Computed values

Calculations on K diffusion by exchange with a vacancy in CuAl$_2$ in I4/mcm (substituting for Al, as a complex with a vacant Al site) with r2SCAN yield a μ(K) in the lowest-energy state of 0 μB, a ground-state relaxation volume of 7.8 Å^3, a shortest K-Al distance in the lowest-energy state of 2.95 Å and a shortest K-Cu distance in the lowest-energy state of 3.24 Å. Calculations on a surface Zn atom (bonded to 3 O, and to O of the adsorbate; level with the adsorbate-free surface's top heavy atom) beside reacted acetic acid (split into C2H3O2 (on Zn) and H (on O)) on bare wurtzite ZnO(10-10) (coverage 0.75 per nm²) with HSE06 ΔSCF on r²SCAN+rVV10 geometries (remark: other products may be lower) yield a Zn 2p3/2 core-level shift with respect to the substrate line of 0.61 eV. With HSE06 on r²SCAN geometries, we obtain for a recoil event initiated on the nitrogen sublattice of BN (h-BN structure, bonded to 3 B, 192-atom cell, 0 K, r2SCAN+rVV10 lattice parameters, PKA direction [1 -0.55 -0.45 -0.43] in four-index notation, 45° off-bond, 0.6 Å impact parameter on the N atom 5.0 Å ahead, individual trajectory, recoil energy 24.8 eV) (remark: not checked against measurements) a stored energy of the relaxed damage of 9.43 eV. With RPBE ΔSCF on r²SCAN+rVV10 geometries, we obtain for a C atom (bonded to 2 H and 2 C) of intact adsorbed CpH on clean Rh(111) surface (adsorbed at an areal density of 1.01/nm²) (remark: its lab check passed, but had no case like this) a C 1s binding energy (referenced to the Fermi level, calibrated to one measured line) of 284.23 eV. With PBE0-D3(BJ)/SMD//B3LYP-D4 with no outer waters, we obtain for the aqueous equilibrium [Fe(H2O)6]³⁺ + C9H6NO⁻ ⇌ [Fe(C9H6NO)(H2O)4]²⁺ + 2 H2O (ligand, in any protonation state: 8-hydroxyquinolinate) (remark: the same calculation in ωB97M-V/SMD missed its lab check; the method's mean absolute error on like measurements is 10.0 log units; a ligand is largely a radical, so the oxidation state is only formal) a log10 K$_{assoc}$ at T = 25 °C of 32.5. With HSE06 ΔSCF on r²SCAN+rVV10 geometries, we obtain for a Hf atom (bonded to 10 C and 2 Cl, and to O of the surface) of intact adsorbed HfCp2Cl2 on dried non-crystalline SiO$_2$ with strained, surface-exposed Si and free OH at an areal density of 1.4 nm⁻² (adsorbed at an areal density of 0.69/nm²) (remark: not checked against measurements; one small patch, and a learned potential made the glass; the surface is metastable, as it has a lower form; less sure for a transition metal in a compound) a core-level Hf 4f7/2 binding-energy shift (relative to Hf bonded to 2 Cl and 10 C in gaseous HfCp2Cl2) of 0.91 eV. With HSE06 + a hydrogenic model with r²SCAN's band mass, we obtain for I on the Se site in ordered Mg$_{0.5}$Zn$_{0.5}$Se in P$\bar{4}$m2 (chemically ordered alloy) (remark: the host's gap may be too narrow; this method missed its lab check) an E(+1/0) - E$_{VBM}$ of 2.90 eV and an E$_{CBM}$ - E(+1/0) of 0.04 eV. With PBEsol on r²SCAN+rVV10 geometries, we obtain for a vacuum-separated ZrO$_2$ (001) slab containing 6 cation planes and constructed from the antipolar orthorhombic structure (space group Pbca) (10.1 × 5.3 × 5.1 Å indexing cell, bare, 1 Zr replaced by Al and 1 H in interstitial sites per 53 Å² cell, dopants in the second cation layer) (remark: not checked against measurements; includes a lasting rearrangement of the host) a dissolution energy of aluminium from α-alumina and H$_2$O, with monoclinic ZrO$_2$ as by-product of -0.224 eV per Al and a Δ(E$_{vac}$,near − E$_{vac}$,far) on doping (faces near to and far from the dopants) of 1.11 eV. Calculations on the pre-reactive complex for the protonolysis reaction Ta(CH$_3$O)$_2$(CH$_3$)Cl$_2$ + CH$_3$OH → Ta(CH$_3$O)$_3$Cl$_2$ + CH$_4$ in the gas phase (in the singlet electronic state) with r²SCAN-D4//ωB97X-D3(BJ) (remark: not checked against measurements) yield an enthalpy relative to the separated reactants at 298 K of -48.8 kJ/mol. Calculations on one Zr adatom at the A step of Ni(111), the step with a square microfacet with transition-state theory on r²SCAN+rVV10 with RPBE's prefactor (remark: this method missed its lab check on barriers) yield a per-path rate constant for hopping along the foot of the step at 25 °C of 6.8e+09 s⁻¹, a per-path rate constant for hopping along the foot of the step at 100 °C of 2.2e+10 s⁻¹ and a per-path rate constant for hopping along the foot of the step at 250 °C of 8.4e+10 s⁻¹. With r2SCAN, we obtain for Zn on Ta's site in amorphous Ta40W35Si25 (mean over sites) (remark: a learned potential made the glass) a net Bader charge of Zn of -0.01 e, a volume of the Bader basin of Zn of 12.8 Å^3, a μ(Zn) of 0 μB and a d$_{min}$(Zn–X), X = any neighbouring atom of 2.49 Å. With r²SCAN-D4//ωB97X-D3(BJ), we obtain for the gas-phase dissociative electron attachment e⁻ + SiCl3(iPr-amd) → SiCl3 + iPr-amd⁻ (iPr-amd: N,N'-diisopropylacetamidinato) (remark: not checked against measurements) a thermochemical onset at 0 K of 2.10 eV.